Li2Cu2In8As3PS8 (Pm) was studied in hybrid DFT (HSE06) (remark: doubtful: it includes the strain energy of another functional's geometry), where its energy relative to the composition-weighted average of LiCuIn4As2S4 and LiCuIn4P2S4 in their Pmn21 forms equals -0.448 meV atom⁻¹.